DFT results

Within DFT-PBEsol, cobalt metal (P63/mmc, no. 194) (under uniaxial strain perpendicular to (11-20), in-plane lattice parameters fixed) (remark: past the first instability in PBEsol) is found to have a total magnetic moment of the 2-atom cell at a tensile strain of 12% of 3.34 μ_B, a total magnetic moment of the 2-atom cell at a tensile strain of 15% of 3.41 μ_B, a total magnetic moment of the 2-atom cell at a tensile strain of 18% of 3.47 μ_B, a total magnetic moment of the 2-atom cell at a tensile strain of 21% of 3.53 μ_B, a total magnetic moment of the 2-atom cell at a tensile strain of 24% of 3.58 μ_B and a total magnetic moment of the 2-atom cell at a tensile strain of 27% of 3.62 μ_B.